Computed values

Ba3SrGa4Si4 [P-6m2]; HSE; mean atomic volume: 26.1 Å³/atom
tetragonal ordered Ga0.8Al0.2As [#82]; LDA; mean atomic volume: 22.2 Å³/atom
monoclinic Cu2Sc2STe3 [#5], biaxially strained by +1.5% in the (100) plane; optPBE-vdW; mean atomic volume: 24.4 Å³/atom
Nb4Ir [I4/m]; LDA; mean atomic volume: 16.7 Å³/atom